Simulation summary

According to HISS, interstitial H atom in the vicinity of the a-Al2O3/a-In3GaZn2O8 interface (2.5 Å into the amorphous In3GaZn2O8 from interface 1, bonded to 1 O at charge +1, bonded to 1 O at charge -1) (remark: one site in one model; one charge is only metastable; the glass itself may hold the carrier; the H stays a proton, with its electrons on the stack's own atoms; the same calculation in HSE06 missed its lab check) has an E(+1/-1) − EV, with EV of amorphous In3GaZn2O8 of 3.64 eV.